{"formula": "layer of atomic N on the Si-terminated tetragonal WSi2(112) surface", "case": "N coverage of 4.8 atoms/nm²", "xc": "BEEF-vdW on rescaled rev-vdW-DF2 geometries", "remark": "the same calculation in rev-vdW-DF2 missed its lab check on pure metals", "⟨E_ads⟩ per N, reference NH3(g) − 3/2 H2(g), negative if exothermic [eV]": 0.03}
{"formula": "adsorbed atomic N layer on the Mo(100) face", "case": "N coverage of 10.1 atoms/nm²", "xc": "BEEF-vdW on rescaled rev-vdW-DF2 geometries", "remark": "the same calculation in rev-vdW-DF2 missed its lab check on pure metals", "⟨E_ads⟩ per N, reference NH3(g) − 3/2 H2(g), negative if exothermic [eV]": -0.94}
{"formula": "layer of atomic N on the Mo/Si-terminated tetragonal MoSi2(110) surface", "case": "N coverage of 5.6 atoms/nm²", "xc": "BEEF-vdW on rescaled rev-vdW-DF2 geometries", "remark": "the same calculation in rev-vdW-DF2 missed its lab check on pure metals", "⟨E_ads⟩ per N, reference NH3(g) − 3/2 H2(g), negative if exothermic [eV]": 0.14}